Computed values

## BrClGa2Te2 (P-1), P-1 chemical order, 50% hetero-pairs
r²SCAN+D3(BJ) results
hole mass (harmonic mean over directions): 0.521 m_e
energy relative to the Cm order: 0.294 meV/atom

## CN3Zr4 (Cmmm)
PBEsol results
density of states within about 0.2 eV of the Fermi level: 0.293 states/eV per atom